Computed values

Task: estimate the PBEsol ΔSCF on r2SCAN+rVV10 geometries result for an O atom (bonded to 3 Ga of the surface) of reacted N2O (split into N2 (with no bond to the surface) and O (on Ga)) on bare GaAs(110) (coverage 0.74 per nm²) (remark: its lab check passed, but had no case like this; other products may be lower).
Answer: core-level O 1s binding energy (from the vacuum level of the adsorbate-free surface, calibrated to one measured line) 535.17 eV

Q: What does ωB97M-V/SMD//B3LYP-D4 give for the aqueous cleavage of the Ge-Ge bond of Ge(GeH3)(OH)2-GeH3 (a cluster model of germanium) by HF (no further explicit waters, etchant at 1 mol/L, direct path with no adduct) (remark: this method missed its lab check; ωB97M-V's barriers for Ge and SiGe are far above those from measured etch rates)?
A: The Gibbs energy barrier at 25 °C (largest rise from the reactants or any minimum reached first) is 179.4 kJ/mol, the log10 of the Eyring rate per bond in s⁻¹ (25 °C, 1 mol/L of etchant) is -18.6 and the log10 of the second-order Eyring rate constant per bond in L mol⁻¹ s⁻¹ (25 °C, dilute limit) is -18.0.

Q: What does HSE06 ΔSCF on r2SCAN geometries give for a Bi-on-Y substitution (Bi_Y) in cubic yttria (charge 0, on the Y site with 6 O at 2.28 Å, atom: Y with 6 O at 2.28 to 2.29 Å, 5.3 Å from the defect) (remark: such values missed their lab check, which had only other elements)?
A: The core-level Y 3d binding-energy shift (relative to the same site in the perfect crystal) is -0.03 eV and the core-level Y 3d binding-energy shift (relative to the mean over Y's sites in the perfect crystal) is 0.05 eV.

Task: estimate the r2SCAN meta-GGA result for an O atom (bonded to 3 Ga; 3.89 Å from the defect) at an O vacancy with one H 3.6 Å away (charge -1; as H on metal; the missing O was bonded to 1 In and 2 Ga; the metals nearest to the vacant site are In at 1.5 Å, Ga at 1.7 Å, In at 2.5 Å, Ga at 3.0 Å and Ga at 3.3 Å) in amorphous In-Ga-O with In:Ga = 1:2 (remark: not checked against measurements; a learned potential made the glass; metals trap two of the electrons, and in HSE06 such forms are almost never as stable as charge +1; without the cell's charged background, about 0.2 eV higher per unit of positive charge; with the core hole its sign may differ).
Answer: initial-state O 1s binding-energy shift (relative to its element's mean in the defect-free film) 0.12 eV and initial-state O 1s binding-energy shift (relative to the same atom without the defect) 0.15 eV

Task: estimate the r2SCAN meta-GGA result for an O atom (bonded to 2 In and 1 Ga; 2.97 Å from the defect) at an O vacancy holding one H (charge -1; as H on metal; the missing O was bonded to 2 In and 2 Ga; nearest metals Ga at 1.8 Å, In at 2.4 Å, Ga at 2.5 Å, In at 3.1 Å and In at 3.3 Å) in amorphous multicomponent oxide with In, Ga and Zn cations in a mole ratio of 2:3:1 (remark: such values missed their lab check; a learned potential made the glass; it may ionize in a larger cell; metals trap two of the electrons, and in HSE06 such forms are almost never as stable as charge +1).
Answer: quadrupole coupling C_Q of ¹⁷O 4.02 MHz and field-gradient asymmetry η 0.76

Q: What does rev-vdW-DF2 give for the reaction ZrF* → Zr* + F* on Si-terminated ZrSi2(021) (axes c < a < b)?
A: The Zr-F distance in the transition state (breaking bond) is 2.95 Å, the magnitude of the transition state's imaginary frequency (rigid slab) is 92 cm-1, the net Bader charge on the adsorbate in the transition state is 0.13 e and the zero-point correction to the forward barrier is -0.01 eV.

Task: estimate the LAK on r2SCAN geometries result for an O atom (bonded to 4 Zn; 2.65 Å from the defect) at interstitial H (charge +1; as a hydroxyl; nearest metals Zn at 2.4 Å, Zn at 2.5 Å, Zn at 2.5 Å, Zn at 2.6 Å and Zn at 2.8 Å) in amorphous Ga-Zn-O with Ga:Zn = 1:5 (remark: such values missed their lab check; a learned potential made the glass; includes a lasting rearrangement of the glass; the sign means little, as η is near 1).
Answer: quadrupole coupling C_Q of ¹⁷O -1.66 MHz

Task: estimate the HSE06 ΔSCF result for a Si atom (bonded to 1 H at 1.51 Å, 1 O at 1.68 Å and 2 Si at 2.32 to 2.35 Å; bonded to the added H; 0.3 Å into the Si from the interface) at interstitial H (charge -1; 1.1 Å into the amorphous SiO2 from the interface) in a stack of SiO2/Si(110) stack (remark: atoms' shifts narrowly missed their lab check; one small model of the interface; the frozen core made Si's shifts 12% too large in test molecules).
Answer: core-level Si 2p binding-energy shift (relative to the mean line inside the Si without the defect) 0.14 eV

Task: estimate the r2SCAN meta-GGA result for interstitial Na in amorphous Ti38B25N37 (initially placed in the largest voids and relaxed, averaged over sites) (remark: this method missed its lab check; a learned potential made the glass; other atoms move most in some hops; single hops understate the barrier to diffusion).
Answer: barrier of the easiest single hop 2.01 eV and solution energy at the easiest hop's saddle (against bulk Na) 2.46 eV

Task: estimate the ωB97M-V//ωB97X-D3(BJ) result for the gas-phase ligand-exchange reaction MoI4 + BCl3 → MoClI3 + BCl2I.
Answer: Eckart tunneling factor at the highest transition state (100 °C) 1, Eckart tunneling factor at the highest transition state (200 °C) 1, Eckart tunneling factor at the highest transition state (300 °C) 1 and Eckart tunneling factor at the highest transition state (400 °C) 1

Task: estimate the r2SCAN meta-GGA result for a Ga atom (with a share of the trapped electrons; neighbours O at 1.84, 1.87 and 1.90 Å; nearest metal In at 2.63 Å; 1.93 Å from the defect) at an O vacancy (charge 0; the missing O was bonded to 1 In, 1 Ga and 2 Zn; nearest metals In at 1.6 Å, Ga at 1.9 Å, Zn at 2.1 Å, Zn at 2.1 Å and Zn at 3.5 Å) in amorphous In-Ga-Zn oxide (In:Ga:Zn = 1:3:6) (remark: a learned potential made the glass).
Answer: gain of s electrons in the atom's sphere (relative to the same atom without the defect) 0.07

Task: estimate the r2SCAN molecular dynamics result for one impact of a neutral 25 eV Kr atom on surface obtained by adding 13.5 F atoms per nm² to pristine Si(100) with tilted dimers in p(2×2) order (incidence along the surface normal, impact parameter 0.72 Å with respect to F at height 1.0 Å and 1.81 Å with respect to Si at depth 0.2 Å, surface temperature 0 K, depth counted downward from the top host atom) (remark: the total energy wasn't well conserved; one trajectory, not a mean).
Answer: kinetic energy of the slab (at 583 fs) 6.11 eV and kinetic energy of the slab (at 667 fs) 4.71 eV

Q: What does rev-vdW-DF2 on r2SCAN+rVV10 geometries give for the reaction Se-Se + HBr → Se-Br + H-Se of one molecule with one Se-Se bond in GeSe2 (amorphous) (lowest value found among bonds of this type) (remark: the same calculation in r2SCAN+rVV10 missed its lab check on reaction energies; a learned potential made the glass)?
A: The reaction energy (from the free gas and the empty glass, negative if favourable) is -0.18 eV.

Task: estimate the RPBE result for Mg_Si substitutional defect at the coincidence-site interface of tetragonal-phase WSi2(110) and Ti-terminated TiN(111) (0.71 nm² of interface per solute atom, surface cell ratio 4:9, relative rotation 0.2°, residual TiN strain 1.2% / 0.4%) (remark: not checked against measurements; an idealized interface, with no sites tried inside the TiN).
Answer: segregation energy from a substitutional site in bulk WSi2 (negative if bound) (most stable site) 0.12 eV

Q: What does RPBE give for Ni2Al3 (P-3m1, No. 164) (D5₁₃ structure, uniaxial tension along [10-10], all other stress components relaxed) (remark: not checked against measurements)?
A: The engineering tensile strain at the peak stress is 17.5 %.

Task: estimate the r2SCAN with semicore states result for an O atom (bonded to 1 In, 1 Ga and 2 Zn at 1.86 to 2.25 Å) in amorphous multicomponent oxide with In, Ga and Zn cations in a mole ratio of 5:1:6 (defect-free, melt-quenched sample 7) (remark: such values missed their lab check; a learned potential made the glass; the sign means little, as η is near 1).
Answer: quadrupole coupling C_Q of ¹⁷O 3.77 MHz